DFT results

We ran PET-MAD-S 1.6 (machine-learned potential) on Ti2Sn in P63/mmc (at 8 GPa) and found that its lowest zone-center optical phonon frequency (negative if imaginary) is 88.53 1/cm. We ran HSE06 on ZnGa2Se3S in Cm and found that its calculated density is 4.781 g/cm³, its mean nearest-neighbour distance is 2.367 Å, its a-axis length is 7.691 Å, its b is 7.608 Å, its unit cell dimension c is 6.774 Å and its β (conventional cell) is 123.9 deg.